Calculated properties

crystal  system  functional  result
CH3 adsorbed on Al/Sc-terminated Al3Sc(111) precovered with 8.6 Br per nm²  1.16 nm² cell  rev-vdW-DF2  shortest C–Al bond length between adsorbate and surface 2.08 Å; shortest C–Sc bond length between adsorbate and surface 2.50 Å; shortest H–Sc bond length between adsorbate and surface 2.28 Å; longest carbon-hydrogen bond length in the adsorbate 1.11 Å
cyclo[CCHCH<sub>2</sub>CHCHCHCHCH] adsorbed on an Al/Cu-terminated θ-CuAl<sub>2</sub>(101) slab  -  rev-vdW-DF2  shortest C–Al bond length between adsorbate and surface 2.02 Å; shortest C–Cu bond length between adsorbate and surface 2.15 Å; length of the longest C-C bond within the adsorbed species 1.54 Å
CH<sub>3</sub>CCH<sub>3</sub> adsorbate on NiAl(100), Al-terminated  -  rev-vdW-DF2  shortest C–Al bond length between adsorbate and surface 2.06 Å; C–H bond length in the adsorbate 1.11 Å; C–C bond length in the adsorbate 1.53 Å
CH<sub>3</sub>CHC on Al/Cu-terminated η2-CuAl(001) (axis setting b < c < a)  -  rev-vdW-DF2  shortest C–Al bond length between adsorbate and surface 2.02 Å; length of the longest C-C bond within the adsorbed species 1.50 Å; C–H bond length in the adsorbate 1.10 Å